K2C5O9N8 (P-1, No. 2) by r2SCAN shifted to the HSE06 gap => onset of direct absorption at 1 per μm 3.64 eV, calculated onset above band gap 0.03 eV, onset of direct absorption at 10 per μm 3.80 eV, direct absorption at 589 nm 0.00 per μm, efficiency of an ideal solar cell 0.5 μm thick by direct absorption 0.7 %
CuZn2(PO4)2 (P-1, No. 2) by r2SCAN shifted to the HSE06 gap => onset of direct absorption at 1 per μm 4.06 eV, calculated onset above band gap 0.04 eV, onset of direct absorption at 10 per μm 4.63 eV, direct absorption at 589 nm 0.00 per μm, efficiency of an ideal solar cell 0.5 μm thick by direct absorption 0.0 %
NaTl3(SeO3)2 (P-3m1, No. 164) by r2SCAN shifted to the HSE06 gap => onset of direct absorption at 1 per μm 4.26 eV, calculated onset above band gap 0.25 eV, onset of direct absorption at 10 per μm 4.38 eV, direct absorption at 589 nm 0.00 per μm, efficiency of an ideal solar cell 0.5 μm thick by direct absorption 0.0 %
Ba2CuF7 (C2/c) by r2SCAN shifted to the HSE06 gap => onset of direct absorption at 1 per μm 2.95 eV, calculated onset above band gap 0.02 eV, onset of direct absorption at 10 per μm 3.68 eV, direct absorption at 589 nm 0.00 per μm, efficiency of an ideal solar cell 0.5 μm thick by direct absorption 3.1 %
MnH2CPO6 (C2/m, No. 12) by r2SCAN+U shifted to the HSE06 gap => onset of direct absorption at 1 per μm 4.56 eV, calculated onset above band gap 0.03 eV, onset of direct absorption at 10 per μm 6.07 eV, direct absorption at 589 nm 0.00 per μm, efficiency of an ideal solar cell 0.5 μm thick by direct absorption 0.0 %
Pr2NiZrO6 (P21/c, No. 14) by r2SCAN+U shifted to the HSE06 gap (remark: 4f levels left out) => onset of direct absorption at 1 per μm 5.33 eV, calculated onset above band gap 0.12 eV, onset of direct absorption at 10 per μm 5.45 eV, direct absorption at 589 nm 0.00 per μm, efficiency of an ideal solar cell 0.5 μm thick by direct absorption 0.0 %
Mn2CrF6 (P42/mnm) by r2SCAN+U shifted to the HSE06 gap => onset of direct absorption at 1 per μm 5.22 eV, calculated onset above band gap 1.98 eV, onset of direct absorption at 10 per μm 5.36 eV, direct absorption at 589 nm 0.00 per μm, efficiency of an ideal solar cell 0.5 μm thick by direct absorption 0.2 %
Zn3TeO6 (zinc orthotellurate) (C2/c, No. 15) by r2SCAN shifted to the HSE06 gap => onset of direct absorption at 1 per μm 3.81 eV, calculated onset above band gap 0.58 eV, onset of direct absorption at 10 per μm 4.54 eV, direct absorption at 589 nm 0.00 per μm, efficiency of an ideal solar cell 0.5 μm thick by direct absorption 0.4 %
Cs2Co2Mo3O12 (P212121, No. 19) by r2SCAN+U shifted to the HSE06 gap => onset of direct absorption at 1 per μm 4.01 eV, calculated onset above band gap 0.03 eV, onset of direct absorption at 10 per μm 4.50 eV, direct absorption at 589 nm 0.00 per μm, efficiency of an ideal solar cell 0.5 μm thick by direct absorption 0.0 %
Na2(BF4)F (I41/amd) by r2SCAN shifted to the HSE06 gap => onset of direct absorption at 1 per μm 8.71 eV, calculated onset above band gap 0.04 eV, onset of direct absorption at 10 per μm 11.12 eV, direct absorption at 589 nm 0.00 per μm, efficiency of an ideal solar cell 0.5 μm thick by direct absorption 0.0 %
TlSrPuBr6 (P-31c, No. 163) by r2SCAN+rVV10 shifted to the HSE06 gap => onset of direct absorption at 1 per μm 3.66 eV, calculated onset above band gap 0.31 eV, onset of direct absorption at 10 per μm 5.72 eV, direct absorption at 589 nm 0.00 per μm, efficiency of an ideal solar cell 0.5 μm thick by direct absorption 0.3 %
C24H42Br2N2S2Si2 (P-1, No. 2) by r2SCAN+rVV10 shifted to the HSE06 gap => onset of direct absorption at 1 per μm 3.48 eV, calculated onset above band gap 0.07 eV, onset of direct absorption at 10 per μm 3.48 eV, direct absorption at 589 nm 0.00 per μm, efficiency of an ideal solar cell 0.5 μm thick by direct absorption 0.6 %
Rb2ScF5 (C2/m, No. 12) by r2SCAN shifted to the HSE06 gap => onset of direct absorption at 1 per μm 9.25 eV, calculated onset above band gap 0.04 eV, onset of direct absorption at 10 per μm 9.65 eV, direct absorption at 589 nm 0.00 per μm, efficiency of an ideal solar cell 0.5 μm thick by direct absorption 0.0 %
Cs2SrCl4 (Pbam, No. 55) by r2SCAN+rVV10 shifted to the HSE06 gap => onset of direct absorption at 1 per μm 6.29 eV, calculated onset above band gap 0.06 eV, onset of direct absorption at 10 per μm 7.20 eV, direct absorption at 589 nm 0.00 per μm, efficiency of an ideal solar cell 0.5 μm thick by direct absorption 0.0 %
CaMg3SiN4 (I41/a, No. 88) by r2SCAN shifted to the HSE06 gap => onset of direct absorption at 1 per μm 4.25 eV, calculated onset above band gap 0.55 eV, onset of direct absorption at 10 per μm 4.66 eV, direct absorption at 589 nm 0.00 per μm, efficiency of an ideal solar cell 0.5 μm thick by direct absorption 0.0 %
AgCoPO4 (P-1) by r2SCAN+U shifted to the HSE06 gap => onset of direct absorption at 1 per μm 4.37 eV, calculated onset above band gap 0.88 eV, onset of direct absorption at 10 per μm 5.54 eV, direct absorption at 589 nm 0.00 per μm, efficiency of an ideal solar cell 0.5 μm thick by direct absorption 0.1 %
Cs3TlIn2Br6 (C2/m, No. 12) by r2SCAN+rVV10 shifted to the HSE06 gap => onset of direct absorption at 1 per μm 3.70 eV, calculated onset above band gap 0.43 eV, onset of direct absorption at 10 per μm 4.11 eV, direct absorption at 589 nm 0.00 per μm, efficiency of an ideal solar cell 0.5 μm thick by direct absorption 0.7 %
Tm(SeO3)F (P21/c) by r2SCAN shifted to the HSE06 gap (remark: 4f levels left out) => onset of direct absorption at 1 per μm 6.05 eV, calculated onset above band gap 0.19 eV, onset of direct absorption at 10 per μm 6.11 eV, direct absorption at 589 nm 0.00 per μm, efficiency of an ideal solar cell 0.5 μm thick by direct absorption 0.0 %
LiRhGeO4 (Imma, No. 74) by r2SCAN shifted to the HSE06 gap => onset of direct absorption at 1 per μm 4.08 eV, calculated onset above band gap 0.40 eV, onset of direct absorption at 10 per μm 4.29 eV, direct absorption at 589 nm 0.00 per μm, efficiency of an ideal solar cell 0.5 μm thick by direct absorption 0.0 %
RbNaSO4 (P31c, No. 159) by r2SCAN shifted to the HSE06 gap => onset of direct absorption at 1 per μm 7.92 eV, calculated onset above band gap 1.41 eV, onset of direct absorption at 10 per μm 9.07 eV, direct absorption at 589 nm 0.00 per μm, efficiency of an ideal solar cell 0.5 μm thick by direct absorption 0.0 %
Sb3O4F (P2/c, No. 13) by r2SCAN shifted to the HSE06 gap => onset of direct absorption at 1 per μm 3.93 eV, calculated onset above band gap 0.21 eV, onset of direct absorption at 10 per μm 4.30 eV, direct absorption at 589 nm 0.00 per μm, efficiency of an ideal solar cell 0.5 μm thick by direct absorption 0.1 %
NaNpF5 (C2/c, No. 15) by r2SCAN shifted to the HSE06 gap => onset of direct absorption at 1 per μm 4.28 eV, calculated onset above band gap 0.22 eV, onset of direct absorption at 10 per μm 7.96 eV, direct absorption at 589 nm 0.00 per μm, efficiency of an ideal solar cell 0.5 μm thick by direct absorption 0.0 %
K2MnSi3O8 (P1, No. 1) by r2SCAN+U shifted to the HSE06 gap => onset of direct absorption at 1 per μm 5.28 eV, calculated onset above band gap 1.23 eV, onset of direct absorption at 10 per μm 7.68 eV, direct absorption at 589 nm 0.00 per μm, efficiency of an ideal solar cell 0.5 μm thick by direct absorption 0.0 %
KIn(SO4)2 (C2/m) by r2SCAN shifted to the HSE06 gap => onset of direct absorption at 1 per μm 6.77 eV, calculated onset above band gap 0.75 eV, onset of direct absorption at 10 per μm 7.01 eV, direct absorption at 589 nm 0.00 per μm, efficiency of an ideal solar cell 0.5 μm thick by direct absorption 0.0 %
LiSi2BO6 (Ibam) by r2SCAN shifted to the HSE06 gap => onset of direct absorption at 1 per μm 8.82 eV, calculated onset above band gap 1.60 eV, onset of direct absorption at 10 per μm 9.39 eV, direct absorption at 589 nm 0.00 per μm, efficiency of an ideal solar cell 0.5 μm thick by direct absorption 0.0 %
RbYVCl6 (P-31c) by r2SCAN+U+rVV10 shifted to the HSE06 gap => onset of direct absorption at 1 per μm 4.33 eV, calculated onset above band gap 0.17 eV, onset of direct absorption at 10 per μm 6.88 eV, direct absorption at 589 nm 0.00 per μm, efficiency of an ideal solar cell 0.5 μm thick by direct absorption 0.0 %
Zr(C2O4)(OH)2 (C2/c, No. 15) by r2SCAN shifted to the HSE06 gap => onset of direct absorption at 1 per μm 5.37 eV, calculated onset above band gap 0.30 eV, onset of direct absorption at 10 per μm 5.71 eV, direct absorption at 589 nm 0.00 per μm, efficiency of an ideal solar cell 0.5 μm thick by direct absorption 0.0 %
C5H11NO (P21/c, No. 14) by r2SCAN+rVV10 shifted to the HSE06 gap => onset of direct absorption at 1 per μm 6.85 eV, calculated onset above band gap 0.03 eV, onset of direct absorption at 10 per μm 7.15 eV, direct absorption at 589 nm 0.00 per μm, efficiency of an ideal solar cell 0.5 μm thick by direct absorption 0.0 %
FeGaF6 (R-3, No. 148) by r2SCAN+U shifted to the HSE06 gap => onset of direct absorption at 1 per μm 5.44 eV, calculated onset above band gap 0.21 eV, onset of direct absorption at 10 per μm 6.03 eV, direct absorption at 589 nm 0.00 per μm, efficiency of an ideal solar cell 0.5 μm thick by direct absorption 0.0 %
K3NbS4 (Pnma, No. 62) by r2SCAN+rVV10 shifted to the HSE06 gap => onset of direct absorption at 1 per μm 3.52 eV, calculated onset above band gap 0.21 eV, onset of direct absorption at 10 per μm 3.62 eV, direct absorption at 589 nm 0.00 per μm, efficiency of an ideal solar cell 0.5 μm thick by direct absorption 1.2 %
RbKAg2Br4 (I222, No. 23) by r2SCAN+rVV10 shifted to the HSE06 gap => onset of direct absorption at 1 per μm 3.39 eV, calculated onset above band gap 0.81 eV, onset of direct absorption at 10 per μm 4.02 eV, direct absorption at 589 nm 0.00 per μm, efficiency of an ideal solar cell 0.5 μm thick by direct absorption 1.3 %
CaAsO2I (P21/m, No. 11) by r2SCAN shifted to the HSE06 gap + spin-orbit coupling => onset of direct absorption at 1 per μm 4.24 eV, calculated onset above band gap 0.66 eV, onset of direct absorption at 10 per μm 4.48 eV, direct absorption at 589 nm 0.00 per μm, efficiency of an ideal solar cell 0.5 μm thick by direct absorption 0.0 %